(0 0 1) monoclinic cupric fluoride surface, 11.7 Å thick layer / RPBE (remark: doubtful: it includes the strain energy of another functional's geometry) / surface energy 0.32 J/m²
(0 1 0) In2AlP2Sb surface (Imm2), 6.4 Å thick layer / CHGNet 0.3.0 (machine-learned potential) / surface energy 0.24 J/m²
(0 1 0) AlBN2 surface (Cm), 4.1 Å thick layer / PBEsol / surface energy 2.07 J/m²
(11-20) HfZrSe4 surface (R-3m), 7.4 Å thick layer / r2SCAN / surface energy 0.32 J/m²
(10-11) W6Cr7 surface (R-3m), 4.1 Å thick layer / PBE (remark: doubtful) / surface energy 3.42 J/m²
(10-10) wurtzite zinc(II) oxide surface (P63mc), 14.0 Å thick layer / PW91 (remark: doubtful: it includes the strain energy of another functional's geometry) / surface energy 0.94 J/m²
(1 0 0) tetragonal strontium magnesium tungstate surface, 5.5 Å thick layer / LDA / surface energy 1.36 J/m²
theta-Al2Cu (I4/mcm), (101) surface, 7.5 Å film / MACE-MPA-0 (machine-learned potential) / surface energy 1.04 J/m²
(0 1 0) Ru2Pt surface (Immm), 9.6 Å thick layer / BLYP (remark: doubtful: it includes the strain energy of another functional's geometry) / surface energy 2.16 J/m²
Ca4P2O (I4/mmm), (100) surface, 11.3 Å film / PET-MAD-S 1.6 (machine-learned potential) / surface energy 1.05 J/m²
(1 0 1) tetragonal germanium oxide surface, 7.3 Å thick layer / MACE-MPA-0 (machine-learned potential) / surface energy 1.43 J/m²
(1 1 0) zinc-blende iron mononitride surface, 8.9 Å thick layer / r2SCAN (remark: doubtful) / surface energy 1.80 J/m²
(1 1 0) SnSiO4 surface (I41/amd), 11.6 Å thick layer / rigid-ion Morse (force field) / surface energy 2.13 J/m²
ZrTiO4 (P21212), (010) surface, 10.3 Å film / PBE / surface energy 0.97 J/m²
(11-20) YNbN2S surface (P-6m2), 3.6 Å thick layer / PET-OMat-S (machine-learned potential) / surface energy 0.72 J/m²
(11-20) In2GaAs3 surface (P3m1), 4.2 Å thick layer / r2SCAN (remark: doubtful: it includes the strain energy of another functional's geometry) / surface energy 0.47 J/m²
(10-10) delta-Al3Ni2 surface, 10.5 Å thick layer / PET-OMat-S (machine-learned potential) / surface energy 2.18 J/m²
L10 NiFe (P4/mmm), (110) surface, 3.5 Å film / PET-OMat-S (machine-learned potential) / surface energy 2.45 J/m²
(0 1 0) Al3PAs2 surface (Cc), 17.9 Å thick layer / SCAN (remark: doubtful: it includes the strain energy of another functional's geometry) / surface energy 0.97 J/m²
(0 1 0) M-type lutetium orthotantalate surface, 5.4 Å thick layer / MACE-MPA-0 (machine-learned potential) / surface energy 1.22 J/m²
(1 1 1) L12 Pd3Sn surface, 13.8 Å thick layer / LDA (remark: doubtful: it includes the strain energy of another functional's geometry) / surface energy 1.59 J/m²
NbMo2 (P-3m1), (10-10) surface, 7.9 Å film / PBEsol (remark: doubtful: the cells may differ in a second way, such as a distortion that only some of them made, so their differences needn't come from the stated change) / surface energy 2.67 J/m²
(11-20) Li4AgCuSb2 surface (R3m), 11.5 Å thick layer / vdW-DF-C09 (remark: doubtful: it includes the strain energy of another functional's geometry) / surface energy 0.80 J/m²
(1 1 0) WGeSi surface (I4mm), 11.5 Å thick layer / PBE / surface energy 1.96 J/m²
LiAsSe2 (C2/m), (110) surface, 10.8 Å film / PBE (remark: doubtful: it includes the strain energy of another functional's geometry) / surface energy 0.07 J/m²
W4BO (I-4m2), (100) surface, 6.5 Å film / PET-OMat-S (machine-learned potential) / surface energy 1.50 J/m²
HfTiO4 (hafnium titanate) (C2), (1 0 0) surface plane, 9.7 Å thick layer / r²SCAN+rVV10 (remark: doubtful: it includes the strain energy of another functional's geometry) / surface energy 1.34 J/m²
InGaN2 (R-3m), (010) surface, 6.4 Å film / MACE-MPA-0 (machine-learned potential) / surface energy 1.13 J/m²
K2O (P-3), (0001) surface, 9.1 Å film / PBE+D3(BJ) (remark: doubtful: it includes the strain energy of another functional's geometry) / surface energy 0.32 J/m²
(11-20) PtTe surface (R-3m), 4.0 Å thick layer / vdW-DF-C09 (remark: doubtful: it includes the strain energy of another functional's geometry) / surface energy 1.13 J/m²
(1 0 0) Sc2AlN3 surface (Cmc21), 5.3 Å thick layer / PET-OMat-S (machine-learned potential) / surface energy 1.43 J/m²
w-BN (P63mc), (10-10) surface, 6.6 Å film / PBE / surface energy -0.62 J/m²